{"formula": "LaYInCd", "sg": "F-43m, cubic", "xc": "MS2", "density of states within about 0.2 eV of the Fermi level [states/eV per atom]": 0.866, "mean Fermi velocity [10⁵ m/s]": 2.805}
{"formula": "YAu2Cd", "sg": "Fm-3m, cubic", "xc": "r²SCAN", "density of states within about 0.2 eV of the Fermi level [states/eV per atom]": 0.501, "mean Fermi velocity [10⁵ m/s]": 7.721}